Calculated properties

compound	system	functional	remark	result
O vacancy with added NH near the interface of amorphous Al2O3 on amorphous InGaZnO4	0.7 Å deep in a-InGaZnO4, measured from interface 2	HSE06	one site in one model; shallow levels aren't counted; the passivant doesn't stay bonded at the defect; includes a wider rearrangement of the stack; a more oxidized form may be more stable; a charge that is stable in HSE06 wasn't tried in r2SCAN	stable charge state at the a-InGaZnO4 VBM 6 e
Ga interstitial at the a-SiO2/a-InGaZnO4 interface, structural model 2	depth of 2.3 Å in amorphous SiO2 from interface 2, 4 O neighbor(s) in charge state +3, 1 O neighbor(s) in charge state +1	r²SCAN	one site in one model; shallow levels aren't counted; its depth differs with its charge	stable charge state at the a-InGaZnO4 VBM 3 e; thermodynamically stable charge state for EF at the a-InGaZnO4 CBM 1 e